crystal; space group; functional; result
CoRh2Ir; No. 47; r2SCAN; "smallest rhodium–rhodium separation d_min 2.58 angstrom; minimum cobalt–iridium bond distance d_min 2.64 angstrom"
ordered CrSeBr0.5Cl0.5; No. 25; r2SCAN+rVV10; "minimum chromium–chlorine bond distance d_min 2.38 angstrom; minimum chromium–bromine bond distance d_min 2.50 angstrom; minimum chromium–selenium bond distance d_min 2.50 angstrom"
SrPd2Al10; No. 63; r2SCAN; "minimum palladium–aluminum bond distance d_min 2.61 angstrom; smallest aluminum–aluminum separation d_min 2.62 angstrom; minimum strontium–aluminum bond distance d_min 3.26 angstrom"
YHgTc2O8; No. 164; r2SCAN+rVV10; "minimum technetium–oxygen bond distance d_min 1.69 angstrom; minimum yttrium–oxygen bond distance d_min 2.24 angstrom; minimum mercury–oxygen bond distance d_min 3.09 angstrom"
FrCeZnTe3; No. 63; r2SCAN+rVV10; "minimum zinc–tellurium bond distance d_min 2.64 angstrom; minimum cerium–tellurium bond distance d_min 3.15 angstrom; minimum francium–tellurium bond distance d_min 3.88 angstrom"
CsCdAmTe3; No. 63; r2SCAN+rVV10; "minimum cadmium–tellurium bond distance d_min 2.80 angstrom; minimum americium–tellurium bond distance d_min 3.16 angstrom; minimum cesium–tellurium bond distance d_min 3.79 angstrom"
Ni3Pt2; No. 2; r2SCAN; "smallest nickel–nickel separation d_min 2.50 angstrom; minimum nickel–platinum bond distance d_min 2.53 angstrom"
α-PtI4; -; r2SCAN+rVV10; minimum platinum–iodine bond distance d_min 2.66 angstrom